Computed values

Task: estimate the MS2 result for monoclinic Ag2CdGeTe2Se2 (space group C2, No. 5) (-0.75% (100) biaxial strain).
Answer: theoretical smallest direct gap 0.170 eV

Q: What does r2SCAN give for La4Pt3O8 (space group I4/mmm) (on the lattice of La4Ni3O8)?
A: The density of states within about 0.4 eV of the Fermi level is 0.204 states/eV per atom.

Q: What does LDA give for cubic cadmium monosulfide (space group F-43m, No. 216) (uniaxially strained by +2.4% along [111], zero transverse strain)?
A: The energy relative to the unstrained cell is 3.956 meV/atom and the uniaxial stress, positive in tension is 2.461 GPa.

Q: What does r2SCAN give for CsAuZnSe2 (space group Cmme) (+1.12% shear strain between [001] and [100])?
A: The lowest optical phonon at the zone centre (negative if imaginary) is 40.86 cm⁻¹, the mean electronic relative permittivity is 5.323 and the long-wavelength refractive index (mean over directions) is 2.307.

Q: What does r2SCAN+rVV10 give for triclinic Mo3Se3S2Te (space group P1, No. 1)?
A: The energy of formation is -0.63 eV/atom.

Q: What does r2SCAN give for rhombohedral PbSn4Te5 (space group R-3m, No. 166) (remark: without LO-TO splitting)?
A: The top optical phonon is 132 cm-1.

Task: estimate the rev-vdW-DF2 result for orthorhombic Sn2Pb2SSe2Te (space group Pmm2, No. 25).
Answer: volume 30.8 Å³/atom

Q: What does PBEsol give for cubic Cu3Ge (tricopper germanide) (space group Pm-3m, No. 221)?
A: The electron-phonon coupling constant λ is 0.320 and the electrons' mean free path at 300 K is 12.82 nm.